According to r²SCAN, a (001)-oriented surface of Hf2SiAs3 (space group P-4m2) has a work function of 5.38 eV.
According to r²SCAN, Ti6PdAu (space group P4/mmm) has a formation energy of -0.27 eV per atom.
At the r²SCAN level, BiTa29N50 (space group Amm2) shows a formation energy of -1.18 eV per atom.
At the r²SCAN level, NaLi2In4Rh5F30 (space group P-3) shows a density of 4.98 g/cm³, an energy above competing phases of 29 meV/atom and a cohesive energy of 3.96 eV/atom.
According to r2SCAN+rVV10, the (010) surface of B2AsP (space group Pmc21) has a surface energy of 1.52 J/m².
According to r²SCAN, ScRu3Al2 (space group Cmmm) (remark: the magnetic order is undecided) has a largest atomic moment of 0.20 μB, a magnetisation of 0.06 T, a size of the spin polarisation at Fermi level of 12 % and a lead of parallel spins over the best other order of 1 meV per magnetic atom.
At the r²SCAN level, Bi4Ti3O12 (space group I-43d) shows a formation energy of -2.26 eV per atom.
At the HSE level, calcium ferrite-type MgAl2O4 (space group Pnma) shows an electronic permittivity of 3.06, a lowest optical vibration at Γ of 115 cm⁻¹ and a highest vibration at Γ, with the longitudinal shift of 906 cm⁻¹. Measurements on MgAl2O4 (Fd-3m) find an electronic permittivity of 3 (from n squared).